Calculated properties

formula  system  theory  remark  result
amorphous 2:3:1 indium-gallium-zinc oxide  O atom (bonded to 2 In, 1 Ga and 1 Zn at 1.88 to 2.23 Å), defect-free, melt-quenched sample 5  HSE06 on r²SCAN geometries  such values missed their lab check; a learned potential made the glass  ¹⁷O C_Q 4.71 MHz
Nb diffusion along the Σ7 (21-30)[0001] symmetric tilt grain boundary in hcp Ru  -  r2SCAN meta-GGA  this method missed its lab check  energy change on segregation from the lowest-energy site in bulk Ru (negative if energetically favourable) -1.15 eV
amorphous TiSi2O6 network  one He atom, site of lowest insertion energy in one supercell, nearest atom of the unperturbed glass 3.2 Å from its center, tightest contact He–O 3.20 Å, thermal motion neglected  r²SCAN+rVV10  a learned potential made the glass  maximum guest harmonic frequency in the frozen-host approximation 60 cm^-1
amorphous 2:1:3 indium-gallium-zinc oxide  O atom (bonded to 1 In, 1 Ga and 2 Zn; 2.84 Å from the defect) at an O vacancy holding one H (charge +1; as H on metal; the missing O was bonded to 2 In, 1 Ga and 1 Zn; nearest metals Ga at 1.7 Å, In at 2.2 Å, In at 2.5 Å, Zn at 2.5 Å and Ga at 3.2 Å)  HSE06 on r²SCAN geometries  such values missed their lab check; a learned potential made the glass; the sign means little, as η is near 1  ¹⁷O C_Q 2.14 MHz